First-principles data

[PBEsol] Si: silicon with 1 C, 1 F and 1 H added, and 3 Si removed, in charge state −1, structure 4805cc: energy from the start = -2.04 eV
[PBEsol] HfO2: monoclinic HfO2 with 1 Al added, and 1 Hf and 2 O removed, in charge state +1, structure 2ce5d0: energy from the start = 0.11 eV